SnMoO4 (I41md, no. 109) | DFT-r2SCAN | average Bader volume of Sn 9.9 Å³ | average Bader volume of Mo 10.7 Å³ | average Bader volume of O 12.5 Å³
InSn2S3 (Immm, no. 71) | DFT-r2SCAN | computed SOC-corrected band gap 0.00 eV
LiBaInF6 (P-31c, no. 163) | DFT-r2SCAN | effective mass of conduction electrons within the a–b plane 0.62 m_0 | electron effective mass along the c axis 0.65 m_0
SrYZn2 (P4/mmm, no. 123) | DFT-r2SCAN | E_f -0.28 eV/atom
MgCuAu2 (Fm-3m) | DFT-r2SCAN | 3d-projected local density of states at the Fermi level per eV per copper atom 0.091 | 5d-projected local density of states at the Fermi level per eV per gold atom 0.055
Li2PuBr6 (P-31c) | DFT-HSE06 | computed smallest direct band-gap energy E_g,dir 2.26 eV
CuMn3Fe8O16 (R3m, no. 160) | r2SCAN+U | average Bader charge of Cu 1.14 e | average Bader charge of Mn 1.54 e | average Bader charge of Fe 1.90 e | average Bader charge of O -1.31 e
ordered Cd0.5Zn0.5S (Pmc21, no. 26) | DFT-r2SCAN | Pugh ratio (K/G) 2.85 | longitudinal wave speed c_L 4.72 km s⁻¹ | transverse acoustic velocity 2.31 km s⁻¹ | mean acoustic wave velocity 2.59 km s⁻¹ | Θ_D 274 K | minimal lattice thermal conductivity (k_min) 0.65 W/m·K
TiOS (P21/m, no. 11) | r2SCAN+rVV10 | hole mass along the b-axis 0.22 m_0 | a-axis hole mass m_h,a 0.51 m_0 | m_h* (⊥ ab plane) 36 m_0
K3LaPu2S6 (C2/m) | r2SCAN+rVV10 shifted to the HSE06 gap | computed absorption edge offset above E_g 0.55 eV | threshold energy for direct absorption of 10 per micrometer 3.67 eV | direct-transition absorption coefficient α(589 nm) 0.00 per μm | photovoltaic efficiency limit of a 0.5 μm film from direct optical transitions 7.3 %
YbMgGe (Pnma) | DFT-r2SCAN | CIELAB lightness L* 76 | a* 0.00 | CIELAB b* -3 | C*_ab 3
CsPaUO6 (Imma, no. 74) | DFT-r2SCAN | a-axis hole mass m_h,a 4.2 m_0 | c-axis hole effective mass 5.0 m_0 | hole mass along the b-axis 5.5 m_0
La2Au3Zn (Fmmm, no. 69) | DFT-r2SCAN | width of the hyperbolic region 0.00 eV | avg. Im ε_inter for λ from 800 to 2500 nm 43
Hf3Co2Ir (P4/mmm, no. 123) | DFT-r2SCAN | site-projected magnetic moment of Co 1.54 μ_B | site-projected magnetic moment of Ir 0.20 μ_B
Sr3Mg4 (I4/mmm) | DFT-r2SCAN | CIELAB lightness L* 87 | a* 2 | CIELAB b* -2 | C*_ab 2
CuCrSnSe4 (Imma) | DFT-r2SCAN | a-axis hole mass m_h,a 0.66 m_0 | c-axis hole effective mass 0.72 m_0 | hole mass along the b-axis 1.4 m_0